At the r²SCAN+U level, V2O3 (P-1, No. 2) shows a bulk/shear modulus ratio of 2.56, a longitudinal elastic wave velocity (vl) of 7.80 km/s, a speed of sound (transverse waves) of 3.95 km/s, an average sound velocity of 4.43 km/s, a Debye temp. of 605 K and a κL,min of 1.8 W/mK. Measurements on V2O3 (phase not stated) find a Debye temperature of 610 K (150 to 273 K, calorimetric). Measurements on V2O3 (α-Al2O3 type (trigonal), R-3c) find a longitudinal speed of sound of 7.517 km/s (single crystal, 273 K, Hill average, ultrasonic pulse) and a transverse speed of sound of 4.058 km/s (single crystal, 273 K, Hill average, ultrasonic pulse).

At the r2SCAN level, TiRhGa (P-62m, No. 189) shows an ε2 at 3 eV excluding the intraband (Drude) term of 19 and an ε2 at 5 eV excluding the intraband (Drude) term of 10.